First-principles data

Crystal	Space group	Case	Method	Calculated energy band gap [eV]
Ta2As3P	#8	ε_[001] = +1%, uniaxial	DFT (r2SCAN)	0.0
Cs2PdF6	#225	-	HSE06@PBE	4.5